Calculated properties

MoWReS5Se, 2D slab
functional: DFT-PBEsol
mixing energy relative to isostructural Mo2ReS5Se and W2ReS5Se sheets: 4.963 meV/atom